Simulation summary

Crystal	Symmetry	System	Theory	Remark	Result
BN	F-43m	interstitial Zn	DD-RSH-CAM	the guest may have taken a host atom's site	distance from the Zn atom to its nearest neighbour, N (charge 0) 1.78 Å; distance from the Zn atom to its nearest neighbour, N (charge -1) 1.82 Å; distance from the Zn atom to its nearest neighbour, N (charge -2) 1.82 Å
α-silicon nitride	-	interstitial Zn atom	DD-RSH-CAM	-	distance from the Zn atom to its nearest neighbour, N (charge +2) 2.15 Å; distance from the Zn atom to its nearest neighbour, N (charge +1) 2.15 Å; distance from the Zn atom to its nearest neighbour, N (charge 0) 2.42 Å
Al7BN8	Cm	Zn on the B site, alloy with an ordered atomic arrangement	DFT-r2SCAN	-	distance from the Zn atom to its nearest neighbour, N (charge 0) 2.00 Å; displacement of the Zn atom from the lattice site (charge 0) 0.14 Å; distance from the Zn atom to its nearest neighbour, N (charge -1) 2.02 Å; displacement of the Zn atom from the lattice site (charge -1) 0.05 Å
ordered Sc0.125Al0.875N	Cm	interstitial Zn atom, alloy with an ordered atomic arrangement	DFT-HSE06	-	distance from the Zn atom to its nearest neighbour, N (charge +2) 1.93 Å; distance from the Zn atom to its nearest neighbour, N (charge 0) 1.88 Å; distance from the Zn atom to its nearest neighbour, N (charge -1) 1.83 Å; distance from the Zn atom to its nearest neighbour, N (charge -2) 1.86 Å
hexagonal gallium nitride	-	interstitial Zn atom	DFT-HSE06	this charge state isn't settled	distance from the Zn atom to its nearest neighbour, N (charge +2) 1.99 Å
ordered Ga0.125Al0.875N	Cm	Zn on the Al site, ordered-alloy cell, site 2a, N coordination number 4, mean interatomic distance to these N atoms 1.90 Å	DFT-HSE06	-	distance from the Zn atom to its nearest neighbour, N (charge 0) 1.98 Å; displacement of the Zn atom from the lattice site (charge 0) 0.08 Å; distance from the Zn atom to its nearest neighbour, N (charge -1) 2.02 Å; displacement of the Zn atom from the lattice site (charge -1) 0.02 Å